formula; system; functional; remark; ΔEB(O 1s, initial state) with respect to the pristine-film O average [eV]; initial-state O 1s core-level binding energy shift relative to the same atom in the defect-free structure [eV]
low-density a-InGaZnO4 (ρ = 4.75 g/cm³); "O atom (bonded to 1 In, 1 Ga and 1 Zn; 3.52 Å from the defect) at an O vacancy holding two H (charge 0; as two H on metals; the missing O was bonded to 2 In, 1 Ga and 1 Zn; nearest metals Zn at 2.0 Å, Ga at 2.4 Å, In at 2.5 Å, In at 2.5 Å and Ga at 3.3 Å)"; DFT (r2SCAN); "not checked against measurements; a learned potential made the glass; with the core hole its sign may differ"; -0.35; -0.08